DFT results

- Ac2 Rb3 Se6 U1 (C2/m): r2SCAN+rVV10 local magnetic moment on U 2.76 μ_B